DFT results

formula, case, theory, remark, result
aqueous [Co(NH3)(OH)(H2O)4]²⁺ ion, "octahedral, singlet", ωB97M-V/SMD//B3LYP-D4 with no outer waters, -, Wiberg bond order from Co to ammonia 0.50; Wiberg bond order from Co to hydroxide 0.60; lowest Wiberg bond order from Co to water 0.24; highest Wiberg bond order from Co to water 0.33
gas-phase reaction SiF3(OAc) → SiF3 + OAc, -, a collision-limit estimate on r²SCAN-D4//PBE0-D3(BJ), not checked against measurements, log10 of an upper bound on the high-pressure rate constant in s⁻¹ (200 °C) -32.9; log10 of an upper bound on the high-pressure rate constant in s⁻¹ (300 °C) -23.8; log10 of an upper bound on the high-pressure rate constant in s⁻¹ (400 °C) -17.3